| Crystal | Space group | Method | Result | expt. |
|---|---|---|---|---|
| SrSi4O9 | P-6c2 | PBEsol | E_f -2.92 eV atom⁻¹ | - |
| 42 nm As-doped Si (4×10²⁰ cm⁻³) on B-doped Si (1×10¹⁸ cm⁻³) after annealing at 1250 °C for 0.002 s with 4 times the interstitial concentration | - | PBEsol | sheet rho 132 Ω/sq; electrically active impurity concentration at the surface 26.3 10¹⁹ cm⁻³ | - |
| Ca3Al2Si3O12 | Ia-3d | r²SCAN+rVV10 | E_f -3.38 eV atom⁻¹ | formation enthalpy = -6632.9 kJ/mol, or -3.4373 eV/atom (grossular, 298 K) |
| SrRuO3 on AO-ended SrTiO3 at +0% strain, with Ca in its skin, Ir first | - | LDA | dead-layer EOT 0.195 Å of SiO₂ | - |